Calculated properties

At the HSE06 at r2SCAN's lattice level, an O$_{\mathrm{C}}$ center in diamond (C) (charge -1, Cs but nearly C2v symmetry, atom: the defect's O, with 2 C as neighbours) shows a largest wavenumber from the one-atom partial Hessian (rest of the lattice frozen) of 906 cm^-1.